Calculated properties

HSE06-D3(BJ)//r2SCAN+rVV10 run on hydroxylated α-cristobalite SiO2(101) (single silanols, 4.9 OH/nm²), reaction Sn-O-H* + ZnEt2 → Sn-O-ZnEt* + C2H6 (next cycle's ligand exchange; following O-H* + SnCl4 → O-SnCl3* + HCl and then O-SnCl3* + H2O → O-SnCl2(OH)* + HCl and then O-SnCl2(OH)* + H2O → O-SnCl(OH)2* + HCl and then O-SnCl(OH)2* + H2O → O-Sn(OH)3* + HCl; the grafted Sn is bonded to one O and one OH of the surface), simulation cell of area 1.63 nm² (remark: the starting surface has a lower form) finished: post-reaction slab LUMO (vs. vacuum, any volatile product removed) = -2.45 eV
r2SCAN on HSE06 geometries run on alpha-Al2O3 (R-3c), Ge on Al's site next to Ge on Al's site, charge -1, spin 1/2, about C1 symmetry, nucleus: Ge with 6 O at 1.90 to 2.14 Å, part of the defect and with the most spin (remark: this charge is never the stable one; the isotropic part lacks core polarization) finished: a_iso(⁷³Ge) = -1468 MHz, uniaxial part (A∥ − A_iso)/2 of the Ge-73 hyperfine tensor = -3.15 MHz
HSE06 ΔSCF on r2SCAN+rVV10 geometries run on surface-hydroxylated anatase TiO2(001) (4.7 OH_t/nm²), C atom (in C2H3O2; bonded to 2 O and C) of the adsorbed product of the step OH* + AcOH → OAc* + H2O, adsorption density 0.78 nm⁻² (remark: not checked against measurements; the real surface's full reconstruction is left out; the product may have lower forms; less sure, as electrons probably drifted into a level that the hole pulls down) finished: C 1s CLS vs. the C site with 2 O and one C as bonded neighbors in gas-phase AcOH = -0.87 eV
r2SCAN molecular dynamics run on Si(111) fully capped with H on top Si sites, 7.8 nm⁻² of which have been exchanged for F, one impact of a neutral 50 eV Ar atom, polar angle 0°, aim 0.1 Å from highest Si, trajectory clearing F at 1.6 Å above the top by 0.10 Å and Si at the top by 0.10 Å, T_slab = 0 K, depth origin at the host's highest atom, positive downward (remark: one trajectory, not a mean) finished: distance from the impinging particle to its closest neighbor after 0.8 fs of simulation time = 3.22 Å, distance from the impinging particle to its closest neighbor after 5 fs of simulation time = 2.57 Å, distance from the impinging particle to its closest neighbor after 9.2 fs of simulation time = 1.94 Å, distance from the impinging particle to its closest neighbor after 13.5 fs of simulation time = 1.41 Å, distance from the impinging particle to its closest neighbor after 17.2 fs of simulation time = 1.27 Å, distance from the impinging particle to its closest neighbor after 20.7 fs of simulation time = 1.41 Å
PBEsol (partly with r2SCAN force constants) + T-matrix and Boltzmann transport run on ZnInGaO4 (R3m, #160), vanadium dopant on an indium site, ordered cell, 1 × 10²⁰ defects per cm³, each with charge +1 and 1 unpaired spin, no phonon scattering by free carriers (remark: the same calculation in r2SCAN missed its lab check on dopants that give free carriers; the defect's scattering is probably a little low; leaves out scattering by the defect's spin or reorientation; the change in the bonds probably reaches beyond the atoms calculated; the real, disordered material conducts heat much less well; sensitive to a small gap between the defect's levels) finished: average inverse phonon lifetime due to defects at 0.5 THz = 0.026 ns⁻¹, average inverse phonon lifetime due to defects at 1 THz = 0.41 ns⁻¹, average inverse phonon lifetime due to defects at 1.5 THz = 2.3 ns⁻¹, average inverse phonon lifetime due to defects at 2 THz = 15 ns⁻¹, average inverse phonon lifetime due to defects at 3 THz = 40 ns⁻¹, average inverse phonon lifetime due to defects at 4 THz = 54 ns⁻¹
ωB97X-D3(BJ) run on the gas-phase addition CrO2Cl2 + SiH2Cl2 → CrO(SiH2ClO)Cl3 finished: Hirshfeld charge on Cr in the product = 0.66 e, Hirshfeld charge on Si in the product = 0.42 e
r2SCAN+rVV10 run on one O2 molecule on free-standing graphene with a six-atom hole (one ring) whose 6 rim atoms each carry one H finished: zero-point vibrational energy (ZPVE) correction at the penetration transition state, referenced to the free gas = 0.034 eV
PBEsol on r2SCAN+rVV10 geometries run on shorted thin-film capacitor of wurtzite-structured Al0.67Sc0.33N(0001) with Ti-terminated TiN(111) as top and bottom electrodes, 8 cation planes thick, ordered alloy with zigzag chains of the rarer cation, rock-salt TiN strained to fit the film, abrupt single-domain model, with 1/3 N removed and 1/3 O added for each outermost cation at its top interface (remark: not checked against measurements; the electrode is strained by up to 5.6%; a band edge may be pinned at the Fermi level; such voltages were far off in lab checks, mostly with the wrong sign) finished: built-in voltage Vbi (top minus bottom electron barrier, D = 0) = -0.53 V
DD-RSH-CAM run on ordered Mg0.5Zn0.5Se (P-4m2, #115), molybdenum dopant on a zinc site (Mo_{Zn}), atomically ordered alloy finished: highest stable charge q = 2 e, lowest stable net charge = -1 e
DFT-r2SCAN run on sigma-9 (221)[1-10] symmetric tilt grain boundary in bcc Mo containing Pd, preferred segregation site, areal solute density 1/0.89 nm⁻² finished: distance between the palladium solute and its closest molybdenum neighbor = 2.46 Å, Bader charge of the Pd solute = -1.06 e, Voronoi atomic volume of segregated Pd = 15.0 Å³
r2SCAN+rVV10 on r2SCAN geometries run on CoSi2 (Fm-3m), cleavage through a sheet of Ru on Co sites in the (111) plane, fluorite-type structure, 2.05 Ru per nm² or 1 per 4 primitive cells of the plane, neutral cell, cut between atomic planes 1.53 Å apart, with Si outermost on both sides (remark: not checked against measurements) finished: W_sep(with Ru) − W_sep(pure) per Ru atom for rigid cleavage = -0.39 eV, peak cohesive stress in unrelaxed cleavage, approximated by the stress at r2SCAN's peak-stress opening = 30.5 GPa, peak traction change Δσ_max/σ_max,0 relative to the pure crystal (estimated at the r²SCAN peak opening) = -4.3 %
r2SCAN-D4//ωB97X-D3(BJ) run on the gas-phase addition VOCl3 + Si2H6 → V(SiH3O)(SiH3)Cl3 (remark: not checked against measurements; a species has a lower, rearranged form) finished: enthalpy of reaction at 298 K = -1.5 kJ/mol
DFT-r2SCAN run on amorphous In-Ga-Zn oxide (In:Ga:Zn = 3:1:1), In atom (bonded to 6 O; 3.92 Å from the defect) at an O vacancy (charge 0; the missing O was bonded to 3 In and 1 Zn; nearest metals In at 1.8 Å, In at 2.1 Å, Zn at 2.4 Å, In at 2.4 Å and Ga at 2.9 Å) (remark: such values missed their lab check, which had only other elements; a learned potential made the glass) finished: ¹¹⁵In NQCC (C_Q) = 111 MHz, asymmetry parameter of the nuclear quadrupole interaction = 0.82
LAK on r2SCAN geometries run on Cl-doped anatase TiO2 (I41/amd) with 3.12% of the O sites substituted (1.8×10²¹ cm⁻³), q = 0 dopants in a periodic supercell, undoped-host r2SCAN lattice parameters, site symmetry Cs, scalar-relativistic (remark: not checked against measurements) finished: Fermi-surface band velocity as a fraction of the undoped band's, corrected for folding by the dopant superlattice = 0.82, spectral weight retained by the unfolded band at EF = 86 %, Cl character of the band at the Fermi surface = 0.3 %, Fermi-surface band character from the original atom on the dopant site, before substitution = 0.1 %
HSE06 on r2SCAN+rVV10 geometries run on polar Pca2₁ phase of HfO2 with 6.25 cat.% Sr and compensating vacancies on 3.12% of O sites, epitaxial constraint: polar phase (001), biaxial strain -2%, orientation of lowest energy for this phase, 1 SQS, Hf30Sr2O62 (remark: not checked against measurements) finished: energy relative to the polar orthorhombic Pca2_1 film = -33.2 meV per formula unit
r2SCAN+rVV10 run on Y2O3 in the amorphous state, reaction Y-O + HBr → Y-Br + H-O of one molecule with one Y-O bond, for one 2.45 Å Y–O linkage taken as typical, its attacked Y having 7 bonds to O and its outgoing O bridging 4 Y at 88°, 91° and 141° to the linkage (remark: this method missed its lab check on reaction energies; a learned potential made the glass; other bonds change too; the search is unsure in glasses with a metal; the molecule falls apart with no barrier; the attacked bond doesn't fully break) finished: ΔEr with respect to the isolated gas molecule and the empty glass host (exothermic if < 0) = -0.75 eV